Rb2S4ScY (P-3m1); DFT (PBEsol) (remark: without LO-TO splitting); ω_max(Γ): 334 1/cm
BaZnGe3 (I4mm), (100) surface, 4.7 Å film; DFT (PBEsol); vacuum work function: 3.76 eV
MoCu (P4/mmm), (110) surface, 9.1 Å film; MS1; surface energy γ: 2.58 J/m²
AsLaNiRhSn (P4/nmm), neutral B_i center, 30-atom cell, chemical potentials of the pure elements; PET-MAD-S 1.6 (machine-learned potential); formation enthalpy: 1.05 eV
FHHgO (P212121), S_O center, site fraction 1/8; HSE06+D3(BJ); calculated largest Eg near the Fermi energy: 2.608 eV; calculated occupied-unoccupied gap: 2.608 eV
MgMoPt6 (P4/mmm); r2SCAN meta-GGA; unit-cell parameter a: 3.930 Å; cell parameter along the c axis: 7.878 Å
half-Heusler RhScTe, Pt_Rh center, site fraction 1/8; DFT (PBEsol); substitutional energy: 0.72 eV
Pt2Rh5 (I4/mmm); PET-OMat-S (machine-learned potential); enthalpy of formation: -0.01 eV/atom